First-principles data

We ran r2SCAN+rVV10 on the reaction OH* + phenol → OPh* + H2O on amorphous SiO2 with 4.1 OH per nm² (1.45 nm² cell) (remark: this method missed its lab check on barriers; one patch of a glass that a learned potential made; the slab has a lower form) and found that its TS energy relative to separated reactants is 0.38 eV. We ran r2SCAN+rVV10 on the reaction HfCp(NMe2)3 → C11H22HfN3* + H* (by C-H scission; HfCp(NMe2)3 = (cyclopentadienyl)tris(dimethylamido)hafnium) at a full inhibitor layer of 3-hexyne (bound by hexyne → C6H9* + ½ H2; 3.2 per nm²), less one molecule per cell, on bare (0001) face of ruthenium (1.57 nm² cell) (remark: not checked against measurements) and found that its TS energy relative to separated reactants is 0.26 eV, its ΔE‡ (from the adsorbed state) is 1.03 eV, its ΔE$_{TS}$ = E$_{TS}$(with inhibitor) − E$_{TS}$(without inhibitor), best site on each surface is 3.31 eV and its reaction energy from the separated reactants to the adsorbed products is -0.28 eV. When cubic Ir (iridium) (Fm$\bar{3}$m) is calculated with PBEsol on rescaled r2SCAN geometries (remark: not checked against measurements), the bulk Sharvin conductance per unit area in the [110] direction at 300 K is 2.04 ×10¹⁵ S/m². When Fe on Ti's site in anatase TiO2 (I41/amd) (charge 0, spin 2, about D2d symmetry, nucleus: Ti with 6 O at 1.88 to 2.01 Å, 3.04 Å from the atom with the most spin, mean of 4 alike) is calculated with r2SCAN on HSE06 geometries (remark: hardly checked against measurements for such a metal; in a test radical the isotropic part was over 25% off the all-electron value), the isotropic HFCC of titanium-47 is -0.88 MHz and the A$_{dip}$(⁴⁷Ti) (A∥ = A$_{iso}$ + 2A_dip) is -0.23 MHz. We ran r2SCAN on a Sn–Si defect pair (Sn$_{\mathrm{Hf}}$–Si$_{\mathrm{Hf}}$) in m-hafnium dioxide (charge +1, C1 symmetry, local vibrational mode: the 2nd highest of 3) (remark: its lab check passed, but had no case like this) and found that its ω$_{harm}$ is 884 1/cm, its harmonic frequency with the defect's ²⁸Si replaced by ³⁰Si is 876 1/cm and its harmonic frequency ω with an O atom 1.66 Å away from the defect's Si labeled as ¹⁸O instead of ¹⁶O is 866 1/cm. We ran DD-RSH-CAM on Na replacing Ti in tetragonal lead titanium oxide (remark: a charge may not be stable) and found that its (-1/-2) defect level above the top of the valence band is 0.56 eV, its (-1/-2) defect level below the bottom of the conduction band is 3.32 eV, its (-2/-3) defect level above the top of the valence band is 0.70 eV and its (-2/-3) defect level below the bottom of the conduction band is 3.18 eV. We ran scalar-relativistic r2SCAN on the Rb–Re pair (neutral atoms, isolated) (lowest electronic state found) and found that its energy gap between the two lowest electronic configurations found at 1.4 Å is 0.12 eV, its energy gap between the two lowest electronic configurations found at 1.6 Å is 0.07 eV, its energy gap between the two lowest electronic configurations found at 1.8 Å is 0.49 eV, its energy gap between the two lowest electronic configurations found at 2 Å is 0.12 eV, its energy gap between the two lowest electronic configurations found at 2.2 Å is 0.33 eV and its energy gap between the two lowest electronic configurations found at 2.4 Å is 0.41 eV. We ran r2SCAN+rVV10 on MoO$_2$Cl$_2$ on fluorinated cubic bixbyite Y$_2$O$_3$(111) with F_br at 3.1 nm⁻² (coverage 0.52 per nm², reacted: split into MoO2Cl (on O and Y) and Cl (on Y), 1 Mo-Cl bond opened) (remark: not checked against measurements; other products may be lower) and found that its E$_{ads}$ for reactive adsorption from the gas phase (negative if exothermic) is -2.94 eV. When a free-standing [110] NW (diameter 0.95 nm) of tetragonal CuAl$_2$ (copper dialuminide) (I4/mcm) (42 atoms per repeat, as Al28Cu14) is calculated with r2SCAN, the mean bond-length relaxation (d$_{relaxed}$ − d$_{ideal}$)/d$_{ideal}$ from the ideal cut is -1.1 % and the maximum internuclear distance across the wire is 8.9 Å. We ran ωB97M(2)//PBE0-D3(BJ) on gaseous Fe(nacnac)3 (nacnac: N,N'-dimethyl-2,4-pentanediiminato) (remark: a ground state's spin is unsure) and found that its energy of the sextet relative to the doublet is 102.7 kJ/mol and its energy of the quartet relative to the doublet is 100.0 kJ/mol. We ran HSE06 on r2SCAN geometries on a Ga atom (neighbours O at 1.81, 1.85 and 1.85 Å; nearest metal Ga at 3.06 Å; 1.88 Å from the defect) with the most spin in its sphere at an O vacancy (charge +1; the missing O was bonded to 2 Ga and 1 Zn; nearest metals Ga at 1.9 Å, Zn at 2.6 Å, Ga at 2.9 Å, Zn at 3.1 Å and Zn at 3.2 Å) in amorphous In-Ga-Zn oxide (In:Ga:Zn = 1:1:2) (remark: a learned potential made the glass; this form is never the stable one in HSE06) and found that its atomic s spin population ρ$_s$ in the PAW sphere is 0.109 electrons, its n$_p$↑ − n$_p$↓ within the atomic PAW sphere is 0.114 electrons and its n$_d$↑ − n$_d$↓ in the atom's PAW sphere is 0.008 electrons. When a metal with a share of the trapped electrons at an O vacancy holding one H (charge -1; with two electrons trapped on metals) in InGaZnO$_4$ with an amorphous structure is calculated with LAK ΔSCF on r2SCAN geometries (remark: not checked against measurements; a learned potential made the glass; without the cell's charged background, about 0.2 eV higher per unit of positive charge; some sites may ionize in a larger cell; some sites include a lasting rearrangement of the glass; most sites are probably less stable than at charge +1), the ΔE$_B$(Zn 2p) relative to the Zn average in the defect-free film (mean of 19 sites where the atom is Zn) is -0.10 eV, the lowest Zn 2p chemical shift from the mean zinc binding energy in the defect-free film (19 sites where the atom is zinc) is -0.65 eV, the Zn 2p core-level shift (CLS) from the mean Zn 2p BE of the defect-free film, maximum across the 19 sites that are Zn is 0.50 eV, the relative Zn 2p binding energy (Zn mean in the defect-free film set to zero), mean across the 3 sites with 2 O + 1 H coordination is 0.35 eV, the mean Zn 2p core-level binding-energy shift over the 12 sites bonded to 3 O (relative to the Zn mean in the defect-free film) is -0.20 eV and the mean Zn 2p core-level binding-energy shift over the 3 sites bonded to 4 O (relative to the Zn mean in the defect-free film) is -0.28 eV. We ran r2SCAN on vacancy-mediated N diffusion on the Si sublattice in Si (elemental silicon) (path: the lowest for long-range travel, charge -1) (remark: this method missed its lab check) and found that its diffusion barrier at -1.5% volume change under isotropic (hydrostatic) strain is 2.891 eV, its diffusion barrier at +1.5% volume change under isotropic (hydrostatic) strain is 2.741 eV, its diffusion barrier with +2% equibiaxial strain applied in the (001) plane (most favourable orientation) is 2.590 eV, its E$_m$ under [110] uniaxial stress at -1% strain (most favourable orientation) is 2.723 eV and its E$_m$ under [110] uniaxial stress at +1% strain (most favourable orientation) is 2.716 eV. When surface decomposition of Co(PF$_3$)* to Co* + PF$_3$* over Co(0001) is calculated with r2SCAN+rVV10//rev-vdW-DF2 (remark: this method puts whole depositions too far uphill; a bond is so stretched that an adsorbate may be little more than its pieces; a ligand is bound by another atom than usual), the reaction energy relative to isolated adsorbed species, without coadsorbate interactions is -0.09 eV. When an N atom (in C4H12N2Zr; bonded to 2 C and Zr; accepting an H bond from O; one of 2 alike) of the adsorbed product of the step O-H* + O-Zr(NMe2)3* → (O)2Zr(NMe2)2* + HNMe2 (earlier: Zr(NMe2)4 binds at O-H and loses NMe2 as HNMe2) on hydroxylated α-Al$_2$O$_3$(0001) termination with 15.3 μ-OH/nm² (coverage 0.73 per nm²) is calculated with PBEsol ΔSCF on r2SCAN+rVV10 geometries (remark: not checked against measurements; the product may have lower forms), the N 1s CLS (reference: N coordinated to 2 C and 1 Zr in a free Zr(NMe2)4 molecule) is -1.25 eV. We ran LDA on Lu-doped, O-deficient tetragonal ZrO$_2$ (P42/nmc) with Lu on 18.8% of cation sites and compensating vacancies on 4.69% of O sites (stress-free, one quasi-random Zr26Lu6O61 cell) (remark: not checked against measurements; nearer to cubic than to tetragonal) and found that its calculated E$_{gap}$ (counting any defect levels) is 3.54 eV.